{"compound": "TiCrB4", "space_group": "P6/mmm", "method": "DFT (r2SCAN)", "magnetic moment [μB per atom]": 0.33}
{"compound": "La3In2", "space_group": "No. 71", "method": "DFT (r2SCAN)", "magnetic moment [μB per atom]": 0.00}